According to DFT (r2SCAN), the (10-12) surface plane of YHf2N3 (space group P-3m1) (YHf2N3 termination above YHf2N3) has a surface energy of 1.54 J/m2.